Calculated properties

## tetragonal La3Ga2 (I4/mmm)
r²SCAN results
bulk modulus: 36 GPa

## MgZn5O6 (P-3m1)
rigid-ion Morse (force field) results
bulk modulus: 187 GPa

## tetragonal Ca2SrTi2O7 (I4/mmm)
BEEF-vdW results
electron effective mass: 0.65 m_e

## orthorhombic SrLaCo (Cmcm)
HSEsol results
density of states within about 0.2 eV of the Fermi level: 0.596 states/eV per atom

## LiScNiSi (F-43m), +2.4% biaxial strain in the (001) plane, other dimensions held
mBJ results
calculated smallest direct gap: 0.954 eV

## trigonal AuCuGa (P3m1)
r2SCAN+SOC results
remark: doubtful: it includes the strain energy of another functional's geometry
formation energy: 0.0 eV/atom

## cubic Mn3Si (Pm-3m)
HSE06 results
remark: doubtful
formation energy: 0.1 eV/atom
experimental value: Mn3Si (Fm-3m): formation enthalpy = -114 kJ/mol (298 K)

## hexagonal KYS2 (P63/mmc)
r²SCAN results
density: 3.079 g/cm³
mean distance to the nearest neighbour: 2.872 Å
lattice constant a: 4.033 Å
lattice constant c: 14.71 Å
mean distance from the K site to its 6 nearest neighbours: 3.197 Å

## trigonal CuRhS2 (P-3m1)
PET-OMat-S (machine-learned potential) results
highest zone-centre vibration of the computed cell: 314.1 cm⁻¹

## monoclinic LaLuY2O6 (Pm)
r²SCAN results
lattice constant a: 5.869 Å
lattice constant b: 3.670 Å
lattice constant c: 6.525 Å
density: 6.946 g/cm³
mean distance to the nearest neighbour: 2.260 Å
β of the conventional cell: 90.99 °

## monoclinic Ba2Ag2S2Se (C2/m)
HSE06 results
lowest optical phonon at the zone centre (negative if imaginary): 43.29 cm⁻¹

## Pb4GeSn3 (Amm2), -0.8% biaxial strain in the (010) plane
LDA results
volume: 35 Å³/atom

## CaSnS2 (P4/mmm)
BEEF-vdW results
volume: 25 Å³/atom

## tetragonal MgCd2Be2Te5 (I-4m2), [001], [110] shear strain component = +3.38%
PBEsol results
static dielectric constant: 10

## rhombohedral SrCu2Ge (R-3m)
PBEsol results
elastic Debye temperature: 284.7 K

## cubic WIrTiAl (F-43m)
PBEsol results
elastic Debye temperature: 324.0 K

## ScBi2SbS6 (P1), -1.2% uniaxial strain along [001]
HSE06 results
calculated smallest direct gap: 2.498 eV

## BaSrTe2 (R-3m), +1.5% uniaxial strain along [11-20]
PBEsol+D3 results
remark: without LO-TO splitting
highest zone-center phonon: 139 cm-1

## tetragonal BaNi2P2 (I4/mmm), at a pressure of 3 GPa
optPBE-vdW results
remark: without LO-TO splitting
highest zone-center phonon: 327 cm-1

## monoclinic Al6C3Te2S (C2)
LDA results
remark: doubtful: it includes the strain energy of another functional's geometry
formation energy: -0.2 eV/atom

## Hf2MoSiC4 (P3m1)
AM05 results
volume: 13 Å³/atom

## rhombohedral InGaZnO4 (R3m), uniaxially strained by +1.5% along [1-100]
PET-OMat-S (machine-learned potential) results
energy relative to the unstrained cell: 1.250 meV/atom
uniaxial stress, positive in tension: 2.219 GPa

## lithium niobate-type ZnGeO3, uniaxially strained by -1% along [11-20]
HSE06 results
calculated band gap: 3.7 eV

## MgBiSbF12 (P1)
HSE06+D3(BJ) results
calculated band gap: 5.2 eV

## orthorhombic KAuS (Cmcm)
r²SCAN results
formation energy: -0.9 eV/atom

## rhombohedral BaCaS2 (R-3m), (0001) in-plane biaxial strain of -0.8%
PBEsol results
remark: without LO-TO splitting
highest zone-center phonon: 249 cm-1

## orthorhombic RuCu5 (Cmmm)
r²SCAN results
formation energy: 0.2 eV/atom

## monoclinic BiSbTi4O11 (Cm)
r²SCAN results
highest zone-centre vibration of the computed cell: 911.3 cm⁻¹

## tetragonal Rb2Ca2AsSb (P4mm)
r²SCAN results
electron effective mass: 0.26 m_e

## tetragonal PdAuAgIn (P42/mmc)
OFR2 results
formation energy: -0.3 eV/atom

## TiWAl (I4mm)
RPA@r2SCAN results
remark: doubtful: it includes the strain energy of another functional's geometry
formation energy: -0.1 eV/atom

## 2H-SiC (P63mc), +2.4% shear strain between [11-20] and [1-100]
optB88-vdW results
calculated band gap: 2.4 eV
experimental value: unstrained SiC (2H, P63mc): band gap = 3.33 eV